{"compound": "dissociation of adsorbed SiH₂Cl₂ into adsorbed SiH₂Cl and Cl on the Ni/Si-terminated NiSi(111) surface", "method": "r2SCAN+rVV10//rev-vdW-DF2", "remark": "the same calculation in rev-vdW-DF2 missed its lab check; the saddle is mainly another motion than the bond's breaking; further bonds break past the saddle", "activation energy from the adsorbed reactant [eV]": 0.27, "apparent activation energy relative to the gas-phase reactant [eV]": -0.15}